Zn on C's site in 4H-SiC (space group P63mc) (4H polytype, hexagonal (h) C site, charge -1, 1 unpaired electron, no free-carrier scattering, 1e20 defects/cm³) was studied in PBEsol (partly with r2SCAN force constants) + T-matrix and Boltzmann transport (remark: the same calculation in r2SCAN missed its lab check on dopants that give free carriers; the defect's scattering is probably a little low; leaves out scattering by the defect's spin or reorientation; rough, as its electronic state depends on the k-points; sensitive to a small gap between the defect's levels), where its mean defect-induced phonon scattering rate at 2 THz equals 4.9 ns⁻¹, its mean defect-induced phonon scattering rate at 3 THz equals 100 ns⁻¹, its mean defect-induced phonon scattering rate at 4 THz equals 450 ns⁻¹, its mean defect-induced phonon scattering rate at 6 THz equals 210 ns⁻¹, its mean defect-induced phonon scattering rate at 8 THz equals 200 ns⁻¹ and its mean defect-induced phonon scattering rate at 12 THz equals 160 ns⁻¹.